Simulation summary

With HISS, we obtain for Sn substituting for Ru in B2 RuAl (space group Pm-3m) (1 in 16) a density of states within about 0.4 eV of the Fermi level of 0.335 states/eV per atom.
Calculations on antimony substituting for tin in Rh3Sn (space group Pm-3m) (site fraction 1/8) with DFT-HSE06 yield a density of states within about 0.4 eV of the Fermi level of 0.557 states/eV per atom.
With HISS, we obtain for Li substituting for Zn in Mg5ZnGa2 (space group P63/mmc) (1 in 6) a density of states within about 0.4 eV of the Fermi level of 0.234 states/eV per atom.
With N12, we obtain for tungsten substituting for aluminum in purple plague (gold dialuminide) (space group Fm-3m) (site fraction 1/16) a density of states within about 0.4 eV of the Fermi level of 0.272 states/eV per atom.
Calculations on the neutral germanium vacancy (next to 2 Ge, 1 Mo and 5 Pt) in MoPt2SiGe2 (space group Pmc21) (24-atom supercell) with optB88-vdW yield a density of states within about 0.4 eV of the Fermi level of 0.338 states/eV per atom.
Calculations on nitrogen substituting for carbon in V4ZnGeC2 (space group P-6m2) (site fraction 1/8) with rVV10 yield a density of states within about 0.4 eV of the Fermi level of 0.674 states/eV per atom.
Calculations on neutral antisite antimony on the titanium sublattice in TiNi9Sb2 (space group P4/mmm) (48-atom supercell) with DFT-HSE06 yield a density of states within about 0.4 eV of the Fermi level of 0.439 states/eV per atom.
Calculations on fluorine substituting for carbon in cubic titanium(IV) carbide (site fraction 1/27) with DFT-r2SCAN yield a density of states within about 0.4 eV of the Fermi level of 0.184 states/eV per atom.
Calculations on TiCu3S4 (space group P-43m) with DFT-PBEsol yield a density of states within about 0.4 eV of the Fermi level of 0.696 states/eV per atom.
With DFT (LDA), we obtain for Ge substituting for Se (site 2 of 2) in NbSe2 (space group P63/mmc) (1 in 32) a density of states within about 0.4 eV of the Fermi level of 0.627 states/eV per atom.
Calculations on molybdenum substituting for tantalum in TaTi3Si2Ge2 (space group Pmm2) (site fraction 1/4) with vdW-DF3-opt2 yield a density of states within about 0.4 eV of the Fermi level of 0.590 states/eV per atom.
With r2SCAN+SOC, we obtain for Ta12AgIr14 (space group Fmm2) a density of states within about 0.4 eV of the Fermi level of 0.635 states/eV per atom.
With HISS, we obtain for osmium substituting for ruthenium in RuSn2 (space group I4/mcm) (with 12.5% osmium) a density of states within about 0.4 eV of the Fermi level of 0.404 states/eV per atom.
Calculations on the neutral selenium vacancy (site 2 of 2) in VSe2 (vanadium(IV) selenide) (space group P63/mmc) (36-atom supercell) with r2SCAN+D3(BJ)-ATM yield a density of states within about 0.4 eV of the Fermi level of 0.417 states/eV per atom, a spin polarisation near the Fermi level of 44.07 %, a net spin moment of the cell of 14.34 μB and a largest spin moment on one atom of 1.736 μB.
Calculations on Cu2ZnGeS2Te2 (space group Fmm2) with DFT-PBEsol yield a density of states within about 0.4 eV of the Fermi level of 0.166 states/eV per atom.
With DFT-PBEsol, we obtain for PdPt3Au2Zn2 (space group I4mm) a density of states within about 0.4 eV of the Fermi level of 0.409 states/eV per atom and an energy of mixing from Pd2AuZn and Pt2AuZn in the P4/mmm structure of -0.913 meV/atom.
With DFT (LDA), we obtain for neutral antisite lanthanum on the indium sublattice in LaRhIn (space group P31m) (27-atom supercell) a density of states within about 0.4 eV of the Fermi level of 0.731 states/eV per atom.
With DFT-r2SCAN, we obtain for EuPtSi (space group P213) a density of states within about 0.4 eV of the Fermi level of 2.217 states/eV per atom, a spin polarisation near the Fermi level of 90.50 % and a largest spin moment on one atom of 6.846 μB.
Calculations on gallium substituting for aluminum in Heusler ScPd2Al (space group Fm-3m) (site fraction 1/8) with DFT-HSE06 yield a density of states within about 0.4 eV of the Fermi level of 0.390 states/eV per atom.
With DFT-r2SCAN, we obtain for nickel substituting for silver in γ-CuTi-type TiAg (with 12.5% nickel) a density of states within about 0.4 eV of the Fermi level of 0.549 states/eV per atom.
Calculations on lithium substituting for silver in Ba2Ag (space group P-3m1) (site fraction 1/9) with DFT-HSE06 yield a density of states within about 0.4 eV of the Fermi level of 0.962 states/eV per atom.
With optB88-vdW, we obtain for bismuth substituting for tellurium (site 2 of 3) in Zr2Ti2Se5Te3 (space group P1) (site fraction 1/9) a density of states within about 0.4 eV of the Fermi level of 0.458 states/eV per atom.
With r2SCAN+rVV10, we obtain for palladium substituting for tantalum (site 2 of 2) in TaSe3 (tantalum triselenide) (space group P21/m) (site fraction 1/8) a density of states within about 0.4 eV of the Fermi level of 0.245 states/eV per atom.
Calculations on Sc3AsS2 (space group C2/m) with DFT-PBEsol yield a density of states within about 0.4 eV of the Fermi level of 0.428 states/eV per atom, a shear modulus (Hill average) of 61.50 GPa, a Young's modulus (Hill average) of 153.7 GPa, a Poisson's ratio (Hill average) of 0.250, a longitudinal speed of sound in a polycrystal of 6.614 km/s and a transverse speed of sound in a polycrystal of 3.819 km/s.
With HISS, we obtain for Ge substituting for Ga (site 1 of 3) in Ca4MgGa3 (space group P4/mmm) (1 in 12) a density of states within about 0.4 eV of the Fermi level of 0.354 states/eV per atom.
With r2SCAN+D3(BJ), we obtain for Sr5Ga2Sb (space group Fmmm) a density of states within about 0.4 eV of the Fermi level of 0.806 states/eV per atom.
With DFT-r2SCAN, we obtain for a neutral Ag vacancy (site 3 of 5) in Ag12InSn3 (space group P4/mmm) (32-atom cell) a density of states within about 0.4 eV of the Fermi level of 0.330 states/eV per atom.
Calculations on D88 Zr5Si3 with AM05 yield a density of states within about 0.4 eV of the Fermi level of 0.535 states/eV per atom.
Calculations on the neutral silver vacancy (site 2 of 2) in Pd3Ni3Ag2Sn4 (space group P2/m) (24-atom supercell) with DFT-HSE06 yield a density of states within about 0.4 eV of the Fermi level of 0.278 states/eV per atom.
With r2SCAN+rVV10, we obtain for iron substituting for manganese in Mn2CoNi9 (space group P4/mmm) (site fraction 1/8) a density of states within about 0.4 eV of the Fermi level of 0.722 states/eV per atom, a spin polarisation near the Fermi level of -57.91 %, a net spin moment of the cell of 62.42 μB and a largest spin moment on one atom of 3.660 μB.
With MN15-L, we obtain for the neutral palladium vacancy (12-fold site) in ScPd5Sb (space group P4/mmm) (28-atom supercell) a density of states within about 0.4 eV of the Fermi level of 0.260 states/eV per atom.
Calculations on Sr3Mg4Au4 (space group Immm) with DFT (LDA) yield a density of states within about 0.4 eV of the Fermi level of 0.477 states/eV per atom.